Simulation summary

## amorphous Ga-Zn oxide (Ga:Zn = 5:1), Ga atom (neighbours O at 1.90, 1.90, 1.94, 1.95 and 2.00 Å; nearest metal Ga at 2.98 Å; 4.97 Å from the defect) at an O vacancy (charge +1; the missing O was bonded to 1 Ga and 2 Zn; nearest metals Ga at 1.9 Å, Zn at 2.3 Å, Zn at 2.5 Å, Ga at 3.3 Å and Ga at 3.5 Å)
HSE06 on r²SCAN geometries results
remark: not checked against measurements; a learned potential made the glass; this method's Ga and In couplings were 30 to 70% too small in two measured radicals; the isotropic part lacks core polarization; this form is never the stable one in HSE06
isotropic hyperfine coupling a_iso of gallium-69: 68.4 MHz
principal ⁶⁹Ga hyperfine coupling constant of smallest magnitude: 66.0 MHz
intermediate-magnitude principal value of the ⁶⁹Ga hyperfine tensor: 66.3 MHz
⁶⁹Ga HFC tensor principal value of greatest magnitude: 72.9 MHz

## SiO2 on Si(001), O atom (bonded to 2 Si at 1.63 Å with an angle of 127°; 2.7 Å from the defect's centre; 2.9 Å into the amorphous SiO2 from the interface) at a Si dangling bond (backed by three Si, a model of the Pb1 centre) with added OH (charge 0; 0.5 Å into the amorphous SiO2 from the interface) in a stack
r²SCAN ΔSCF on HSE06 geometries results
remark: atoms' shifts narrowly missed their lab check; one small model of the interface
E_B − ⟨E_B⟩ for O 1s (average taken inside the amorphous SiO₂ without the defect): 0.04 eV

## one Re atom on a defect-free, freestanding hexagonal SiO₂ bilayer
HSE06+rVV10 on r²SCAN+rVV10 geometries results
remark: not checked against measurements
penetration barrier through the sheet from the landing site: 1.46 eV

## wet-etch reaction in which NH₃ in water breaks the Si-Si bond of silicon modeled as a Si(SiH₃)F₂-SiH₃ cluster, explicit solvation by 3 further H2O, 1 mol dm⁻³ etchant, by an associative mechanism
ωB97M-V/SMD//B3LYP-D4 results
remark: this method missed its lab check
gas-phase electronic term ΔE‡_gas of the Gibbs energy of activation at 25 °C: 76.5 kJ/mol
implicit solvation contribution to the free energy barrier at 25 °C: 31.3 kJ/mol
ZPE contribution to ΔG‡ at 25 °C: -3.7 kJ/mol
thermal enthalpy term in the activation free energy at 25 °C: -3.1 kJ/mol
-TΔS term in the Gibbs free energy barrier at 25 °C: 6.6 kJ/mol

## Nb₂N (niobium subnitride) (P-31m), niobium diffusion via vacancies, diffusion of the material's own atoms
PBEsol on r²SCAN geometries results
remark: not checked against measurements; activation energies built on it missed their lab check
barrier to migration parallel to the (001) plane: 3.21 eV
upper-bound activation energy for migration in three dimensions: 3.77 eV

## appearance of H⁺ from gaseous TaH₄ under electron impact (co-products: TaH₃ + 2 e⁻)
r²SCAN-D4//ωB97X-D3(BJ) results
remark: not checked against measurements
thermodynamic threshold (T = 0 K): 16.54 eV

## Si(111):H with one H on every top-layer Si atom, after uptake of 5.2 HF per nm², removal of one surface atom as SiF4(g), A = 1.15 nm² per surface cell
rev-vdW-DF2//r²SCAN+rVV10 results
remark: not checked against measurements; a rebuilt layer, which a real surface needn't reach; an upper bound
removal energy at the easiest site found, with any ligands taken from the surface: 0.18 eV

## As_Rh substitutional defect 0.5 Å beneath the Si-terminated MnP-type RhSi(011) surface, cell edges b₀ < a₀ < c₀, As sits off the site in the optimized structure
r²SCAN+rVV10 on rescaled rev-vdW-DF2 geometries results
remark: the same calculation in rev-vdW-DF2 missed its lab check on pure metals; metastable, as the impurity lies lower away from the site
ΔE_sub (As from AsH₃(g) − 3/2 H₂(g), Rh to Rh(s)): 1.10 eV

## adsorbed SiH₂Cl₂ on a bare α-MoO₃ (010) surface, not dissociated, surface concentration 0.77E14 cm-2
r²SCAN+rVV10 results
remark: at best metastable, as a reacted form is lower in r2SCAN+rVV10
distortion energy of the surface on adsorption: 0.01 eV
adsorbate preparation energy: 0.00 eV
interaction energy of adsorbate and substrate frozen in their adsorbed geometries: -0.32 eV
nonlocal dispersion contribution to the adsorption energy: -0.23 eV
ΔE_ZPE on adsorption: 0.02 eV
highest harmonic wavenumber of the adsorbate: 2286 cm^-1

## amorphous InGaZnO₄ quenched at 270 K/ps, O atom (bonded to 1 Ga and 2 Zn at 1.78 to 1.92 Å), quenched structure 1, no defects
r²SCAN with semicore states results
remark: such values missed their lab check; a learned potential made the glass
¹⁷O quadrupolar coupling constant C_Q: -4.96 MHz

## Zr₂Al₂O₇ glass, reaction Al-O + H2O → Al-OH + H-O of one molecule with one Al-O bond, at one 1.75 Å bond picked for a low transition state, with the attacked Al bonded to 4 O, and the leaving O to 2 Al and 1 Zr at angles of 108° and 112° to the bond, before the molecule comes
r²SCAN+rVV10 results
remark: a learned potential made the glass
net atomic charge on the attacked Al (Bader): 2.48 e
partial charge (Bader) on the leaving O: -1.62 e

## clean (111) surface of copper, Zr atom (bonded to 4 I, and to 3 Cu of the surface) of intact adsorbed ZrI4, adsorbate coverage of 1.14 per nm²
r²SCAN ΔSCF on r²SCAN+rVV10 geometries results
remark: its lab check passed, but had no case like this; its calibration, in a metal, may not carry over; less sure for a transition metal in a compound
E_B(Zr 3d5/2) (E_F = 0, calibrated to one experimental line): 180.24 eV

## (0001)-oriented β-Si₃N₄ with surface concentrations of 6.0 × 10¹⁴ NH₂/cm² and 6.0 × 10¹⁴ NH/cm², surface N atom (bonded to H and Si, and to Ga of the adsorbate; accepting an H bond from N, donating an H bond to N; level with the adsorbate-free surface's top heavy atom) beside the adsorbed product of the step N-H* + GaMe3 → N-GaMe2* + CH4, adsorbate coverage of 0.67 per nm²
PBEsol ΔSCF on r²SCAN+rVV10 geometries results
remark: its lab check passed, but had no case like this; the product may have lower forms
N 1s binding energy (referenced to the vacuum level of the adsorbate-free surface, calibrated to one measured line): 401.09 eV
N 1s binding energy shift relative to the substrate peak: 0.54 eV

## ruthenium (10-10) surface (hcp) with one silicon adatom in each surface cell, cut leaving the top layer 0.78 Å over the layer below, lateral cell area 92 Å²
r²SCAN results
mean Ru-Si bond length between added atoms and substrate: 2.44 Å

## the gas-phase reaction Hf(NMe2)3(iPr-amd) → Hf(NMe2)3 + iPr-amd, iPr-amd: N,N'-diisopropylacetamidinato
r²SCAN-D4//PBE0-D3(BJ) results
remark: not checked against measurements
bond dissociation energy at 298 K (as an enthalpy): 446.9 kJ/mol

## dissociative attachment of a free electron to CoOI₂ (gas phase, products CoI₂⁻ and O)
ωB97M-V//ωB97X-D3(BJ) results
remark: not checked against measurements; unsure, as CCSD(T) disagrees; a ground state's spin is unsure
thermodynamic threshold (T = 0 K): -1.30 eV

## CH₂C(CH)CH₂/Mo(111) adsorption system
optB88-vdW//rev-vdW-DF2 results
remark: the same calculation in rev-vdW-DF2 missed its lab check
formation energy relative to CH₄(g) and H₂(g): 2.84 eV

## reaction tmeda* → CH3N(CH3)CH2CHN(CH3)CH3* + H* on Al/Co-terminated CoAl(110), tmeda: tetramethylethylenediamine
RPBE//rev-vdW-DF2 results
remark: not checked against measurements
ΔE_rxn (species adsorbed separately): -0.23 eV

## transition state of the gas-phase ligand exchange Rh(acac)(cod) + Al(CH3)3 → Rh(CH3)(cod) + Al(acac)(CH3)2, singlet path, step 2 of 2; acac: acetylacetonate, cod: 1,5-cyclooctadiene
ωB97X-D3(BJ) results
Al-O internuclear distance for the bond formed in going from reactants to products: 1.88 Å
Al-O MBO (bond formed on reaction): 0.79

## solid Pt(C9H5F5NO)2 (C9H5F5NO has SMILES [O-]C(=Cc1ccccn1)C(F)(F)C(F)(F)F), molecular solid, P21/c, 2 f.u. per primitive cell, assumed isostructural with the palladium analogue
r²SCAN+rVV10//rev-vdW-DF2 results
remark: the same calculation in rev-vdW-DF2 missed its lab check on differences between like compounds
magnitude of the static lattice energy (vibrations neglected): 177.1 kJ/mol
ΔH_subl at 298 K (est., static energy less 2RT): 172.1 kJ/mol

## the gas-phase dissociative electron attachment e⁻ + SiCl3(OPh) → SiCl3 + OPh⁻
r²SCAN-D4//ωB97X-D3(BJ) results
remark: not checked against measurements
thermodynamic threshold (T = 0 K): 1.71 eV

## atomic Si adsorbed on Si-terminated IrSi(011) (axes b < a < c)
rev-vdW-DF2 results
d(Si_ads–Ir_surf), shortest: 2.48 Å
shortest Si_ads–Si_surf distance: 2.55 Å

## 6-layer stack of BN in Ab Bc Ca Ab Bc Ca stacking, stacking sequence read from the bottom up, capital letters denote anions
r²SCAN+rVV10 results
remark: not checked against measurements
calculated bandgap energy: 4.41 eV

## O vacancy in the interfacial region between Al₂O₃ and the Ga-terminated GaAs(001) substrate, 1.1 Å into the amorphous Al2O3 from interface 1, the upper cation-terminated (001) face of GaAs against Al2O3, total charge +1, reaction: H in the O vacancy → the vacancy + H on a nearby anion
r²SCAN + transition-state theory with a kT/h prefactor results
remark: one path at one site in one model; not checked against measurements
common logarithm of the forward rate coefficient in s⁻¹, with zero-point correction, at 125 °C: -3.8
common logarithm of the forward rate coefficient in s⁻¹, with zero-point correction, at 400 °C: 3.2
log10 of the reverse-reaction rate per second with zero-point vibrational energy correction, 125 °C: 7.1
log10 of the reverse-reaction rate per second with zero-point vibrational energy correction, 400 °C: 9.7

## electron-impact dissociative attachment of WCl₂Br₂ gas forming WCl₂Br and Br⁻
r²SCAN-D4//ωB97X-D3(BJ) results
remark: not checked against measurements
thermodynamic threshold (T = 0 K): 0.13 eV

## YAl₃N₄ (Cm), substitutional hafnium on the aluminum site, ordered compound, not a random alloy, Wyckoff site 2a, 4 × N at d_avg = 1.95 Å
HSE06 results
remark: spin-orbit coupling matters here, and is left out; less sure for a partly filled d or f shell; the host's gap may be too narrow; this method missed its lab check
E(+1/0) - E_VBM: 3.66 eV
E_CBM - E(+1/0): 0.08 eV

## Lu2Cu2In (P4/mbm), r2SCAN structure
r²SCAN + Boltzmann transport with a constant mean free path results
remark: this method missed its lab check; so anisotropic that a polycrystal's value can lie far from the mean
ordinary Hall coefficient for B ∥ a and ω_cτ ≪ 1 at 295 K (R_H < 0 for electrons): 1.91 ×10⁻¹⁰ m³/C
low-field ordinary R_H (295 K, H ∥ c): 0.772 ×10⁻¹⁰ m³/C
orientation-averaged normal Hall coefficient at 295 K (low field, negative for n-type conduction): 1.53 ×10⁻¹⁰ m³/C

## amorphous TiO₂ surface bearing 4.1 OH groups per nm², reaction [C5H5N]H* + HfCl4 → [C5H5N]HfCl3* + HCl at a full inhibitor layer of pyridine (bound by pyridine + H* → C5H6N*; 1.4 per nm²), slab cell with a surface area of 1.46 nm²
HSE06-D3(BJ)//r²SCAN+rVV10 results
remark: not checked against measurements; a lower path may exist; an unconfirmed saddle; one patch of a glass that a learned potential made; the reference layer relaxed to a lower form
transition-state level, with the zero of energy at the separated reactants: -0.05 eV
activation barrier relative to the adsorbed state: 1.69 eV

## V_O in a-In-Ga-Zn-O (In:Ga:Zn = 2:1:2), E_F = E_CBM, μ = ½E(O₂)
DD-PBE0 results
remark: a learned potential made the glass; not checked against measurements; some of its traps are shallow in r2SCAN, and may ionise in a larger cell
standard deviation of the formation energy over sites, charge state 0: 0.37 eV

## polar Pca2₁ HfO₂ containing Ba on 3.12% of cation sites together with compensating O-site vacancies on 1.56% of O sites, lattice-matched to the polar phase's (001) plane under -2% biaxial strain, own minimum-energy orientation, cation disorder from a single Hf₃₁BaO₆₃ SQS
LDA results
remark: not checked against measurements
calculated bandgap energy (counting any defect levels): 3.96 eV

## polar orthorhombic (Pca21) HfO2 with Zr on 50% of the cation sites, stress-free, one quasi-random Hf16Zr16O64 cell, single domain, axis 1 the long one and 3 along the polarization as counted from fluorite
r²SCAN+rVV10 results
clamped-ion e33: 0.64 C/m²
internal-strain contribution to the piezoelectric constant e33: -2.16 C/m²
clamped-ion elastic modulus C33: 438 GPa

## amorphous HfO₂ surface bearing 6.7 OH groups per nm², reaction O-[C4H12NSi]* + HfCp(OMe)3 → O-Hf(C5H5)(OMe)2* + [C4H12NSi]OMe (HfCp(OMe)3 = (cyclopentadienyl)trimethoxohafnium) at a full inhibitor layer of bis(dimethylamino)dimethylsilane (bound by SiMe2(NMe2)2 + H* → SiC4H12N* + C2H7N; 1.7 per nm²), less one molecule per cell,, slab cell with a surface area of 1.19 nm²
optB88-vdW//r²SCAN+rVV10 results
remark: not checked against measurements; one patch of a glass that a learned potential made
transition-state level, with the zero of energy at the separated reactants: -0.17 eV
activation barrier relative to the adsorbed state: 1.82 eV
reaction energy from the separated reactants to the adsorbed products: -0.51 eV
ΔE_rxn (separated reactants → separated products): 0.61 eV